First-principles data

With DFT-LDA, we obtain for ordered Mg$_{0.25}$Cd$_{0.75}$O (space group #47) (remark: doubtful: it includes the strain energy of another functional's geometry) a ΔE$_{f}$ of -1.53 eV atom⁻¹.
With r²SCAN, we obtain for MgCdZn2O4 (space group I-4m2) (+1% biaxial strain in the (001) plane) an energy relative to the unstrained structure of 1.369 meV/atom and a ⟨σ$_{∥}$⟩ (tension positive) of 2.149 GPa.
Calculations on Zr2ZnN (space group Cmcm) with GGA-PBEsol (remark: without LO-TO splitting) yield a highest optical phonon frequency at Γ of 549 cm^-1.
Calculations on MoRu$_{5}$Si$_{4}$ (space group #123) with GGA-PBEsol yield a ΔE$_{f}$ of -0.60 eV atom⁻¹.
With r²SCAN, we obtain for SrCuSi (space group P4/nmm) a resistivity ρ at 300 K of 25.9 micro-ohm cm.
With r²SCAN, we obtain for Ba2MgCdZn2Se6 (space group C2/m) (+1.6% biaxial strain in the (010) plane) (remark: without LO-TO splitting) a highest optical phonon frequency at Γ of 235 cm^-1.
With GFN1-xTB (tight binding), we obtain for HfTi3C4 (space group Cmmm) a lowest Γ-point phonon frequency excluding acoustic modes (imaginary reported as negative) of 154.9 cm^-1.
With r²SCAN, we obtain for silica (space group #87) a lowest Γ-point phonon frequency excluding acoustic modes (imaginary reported as negative) of 241.8 cm^-1.
With DFT-LDA, we obtain for SrFe2O6 (space group P-31m) (remark: not the ground state) a largest on-site spin moment of 2.071 μB.
With HSE, we obtain for NbIrCo$_{2}$ (space group #123) an average volume per atom of 12.7 Å³/atom.
Calculations on CsVOBrCl$_{3}$ (space group #1) with r²SCAN (remark: without LO-TO splitting) yield a highest optical phonon frequency at Γ of 1064 cm^-1.
With HSE, we obtain for ordered Sc$_{0.25}$In$_{0.25}$Al$_{0.5}$N (space group #166) (under an applied pressure of 5 GPa) a calculated electronic band gap of 2.69 eV.
With SCAN, we obtain for LaTiPt2Al (space group I-4m2) a D(E) averaged from about 0.2 eV below to about 0.2 eV above E$_{F}$ of 0.981 states/eV per atom.
Calculations on ZnSiPAs (space group Cc) with r²SCAN yield an average distance d$_{avg}$ from As to the 4 nearest atoms of 2.403 Å.
With DFT-LDA, we obtain for BaRu$_{2}$AsP (space group #107) an average volume per atom of 19.6 Å³/atom.
Calculations on SnGe$_{2}$ (space group #141) with DFT-LDA yield a D(E) averaged from about 0.2 eV below to about 0.2 eV above E$_{F}$ of 0.092 states/eV per atom.